First-principles data

r²SCAN-D4//ωB97X-D3(BJ) predicts that the gas-phase dissociative electron attachment e⁻ + Si(iPr)F2 → Si(iPr)F + F⁻ (remark: not checked against measurements) has a thermochemical onset at 0 K of 2.22 eV.
B2GP-PLYP-D3(BJ)//ωB97X-D3(BJ) predicts that the gas-phase dissociative electron attachment e⁻ + GeBrI3 → GeBrI2 + I⁻ (remark: not checked against measurements) has a thermochemical onset at 0 K of -0.55 eV.
ωB97M-V//ωB97X-D3(BJ) gives dissociative electron ionisation of an isolated WCl(OH) molecule into WCl⁺, neutral OH and 2 outgoing electrons (remark: not checked against measurements; a ground state's spin is unsure) a thermochemical onset at 0 K of 13.20 eV.
B2GP-PLYP-D3(BJ)//ωB97X-D3(BJ) predicts that the gas-phase ion-pair dissociation e⁻ + Ni(O)H → NiO⁺ + H⁻ + e⁻ (remark: not checked against measurements; a ground state's spin is unsure) has a thermochemical onset at 0 K of 10.25 eV.
PBE0-D3(BJ)//ωB97X-D3(BJ) gives the gas-phase ion-pair dissociation e⁻ + ZrF3Cl → ZrF3⁺ + Cl⁻ + e⁻ (remark: not checked against measurements) a thermochemical onset at 0 K of 9.44 eV.
ωB97M-V//ωB97X-D3(BJ) predicts that the gas-phase dissociative electron attachment e⁻ + HfCp(NMe2)2 → Hf(NMe2)2 + Cp⁻ (remark: not checked against measurements) has a thermochemical onset at 0 K of 2.38 eV.
B2GP-PLYP-D3(BJ)//ωB97X-D3(BJ) predicts that the gas-phase dissociative electron attachment e⁻ + Zn(MeCp)2 → Zn(MeCp) + MeCp⁻ (remark: not checked against measurements) has a thermochemical onset at 0 K of 0.91 eV.
r²SCAN-D4//ωB97X-D3(BJ) gives the gas-phase electron-impact dissociative ionization AsHF2 + e⁻ → H⁺ + AsF2 + 2e⁻ (remark: not checked against measurements) a thermochemical onset at 0 K of 16.37 eV.
CCSD(T)//ωB97X-D3(BJ) gives the gas-phase dissociative electron attachment e⁻ + iPrCpH → iPrCp + H⁻ (parent molecule: 1-isopropylcyclopentadiene) (remark: not checked against measurements) a thermochemical onset at 0 K of 2.74 eV.
ωB97M-V//ωB97X-D3(BJ) gives the gas-phase dissociative ionization e⁻ + GeH3Me → GeH2Me + H⁺ + 2 e⁻ (remark: not checked against measurements) a thermochemical onset at 0 K of 17.02 eV.
r²SCAN-D4//ωB97X-D3(BJ) gives the gas-phase dissociative electron attachment e⁻ + BiMe → Bi + CH3⁻ (remark: not checked against measurements) a thermochemical onset at 0 K of 1.79 eV.
B2GP-PLYP-D3(BJ)//ωB97X-D3(BJ) gives the gas-phase ion-pair formation e⁻ + SiMe3(OMe) → SiMe2(OMe)⁺ + CH3⁻ + e⁻ (remark: not checked against measurements) a thermochemical onset at 0 K of 9.85 eV.
PBE0-D3(BJ)//ωB97X-D3(BJ) predicts that the gas-phase ion-pair formation e⁻ + SO2Cl2 → SOCl2⁺ + O⁻ + e⁻ (remark: not checked against measurements) has a thermochemical onset at 0 K of 13.21 eV.
ωB97M-V//ωB97X-D3(BJ) gives the gas-phase dissociative electron attachment e⁻ + Pt(CO)2(CNMe) → Pt(CO)(CNMe)⁻ + CO (CNMe: methyl isocyanide) (remark: not checked against measurements) a thermochemical onset at 0 K of 0.30 eV.
PBE0-D3(BJ)//ωB97X-D3(BJ) gives the gas-phase dissociative electron attachment e⁻ + SnMe2(tBu) → SnMe(tBu)⁻ + CH3 (remark: not checked against measurements) a thermochemical onset at 0 K of 0.81 eV.
ωB97M-V//ωB97X-D3(BJ) gives the gas-phase dissociative ionization e⁻ + In(OiPr)2 → In(OiPr)⁺ + OiPr + 2 e⁻ (remark: not checked against measurements) a thermochemical onset at 0 K of 9.41 eV.
PBE0-D3(BJ)//ωB97X-D3(BJ) predicts that the gas-phase dissociative electron attachment e⁻ + GaMe2(OH) → GaMe2 + OH⁻ (remark: not checked against measurements) has a thermochemical onset at 0 K of 2.93 eV.
CCSD(T)//ωB97X-D3(BJ) predicts that the gas-phase dissociative ionization e⁻ + COCl2 → CCl2 + O⁺ + 2 e⁻ (remark: not checked against measurements) has a thermochemical onset at 0 K of 20.60 eV.
r²SCAN-D4//ωB97X-D3(BJ) gives the gas-phase electron-impact dissociative ionization TaF2Cl2 + e⁻ → Cl⁺ + TaF2Cl + 2e⁻ (remark: not checked against measurements) a thermochemical onset at 0 K of 17.44 eV.
CCSD(T)//ωB97X-D3(BJ) gives the gas-phase ion-pair dissociation e⁻ + IrOI2 → IrI2⁺ + O⁻ + e⁻ (remark: not checked against measurements; some of this molecule's thresholds have a large triples correction; a ground state's spin is unsure) a thermochemical onset at 0 K of 12.00 eV.
PBE0-D3(BJ)//ωB97X-D3(BJ) predicts that the gas-phase dissociative ionization e⁻ + ZnEt2(NCMe) → ZnEt2⁺ + MeCN + 2 e⁻ (NCMe: acetonitrile) (remark: not checked against measurements) has a thermochemical onset at 0 K of 8.12 eV.
PBE0-D3(BJ)//ωB97X-D3(BJ) predicts that the gas-phase dissociative electron attachment e⁻ + GaF3(py) → GaF2(py)⁻ (as loosely held pieces) + F (py: pyridine) (remark: not checked against measurements) has a thermochemical onset at 0 K of 3.33 eV.
B2GP-PLYP-D3(BJ)//ωB97X-D3(BJ) predicts that the electron-impact fragmentation of CH2=CF gas into the cation CH2C⁺ and the atomic anion F⁻ (parent molecule: 1-fluorovinyl radical) (remark: not checked against measurements) has a thermochemical onset at 0 K of 11.80 eV.
ωB97M-V//ωB97X-D3(BJ) predicts that the gas-phase dissociative electron attachment e⁻ + SiF(NMe2)3 → Si(NMe2)3⁻ + F (remark: not checked against measurements) has a thermochemical onset at 0 K of 5.95 eV.